Computed values

CH$_{3}$CC surface species on an Al$_{3}$Ti(110) slab with aluminum termination by r2SCAN+rVV10//rev-vdW-DF2 (remark: the same calculation in rev-vdW-DF2 missed its lab check) → formation energy ΔE$_{f}$ with respect to gaseous CH$_{4}$ and H$_{2}$ 3.92 eV
Al$_{2}$SiO$_{5}$ on (0001)-oriented GaN, O atom (bonded to 1 Si at 1.59 Å and 1 Al at 1.74 Å with an angle of 117°; 5.3 Å into the amorphous Al2SiO5 from the interface at the N face (000-1) of GaN) in a stack by HSE (remark: one small model of the interface) → IAO atomic charge of oxygen in the electronic ground state -0.93 e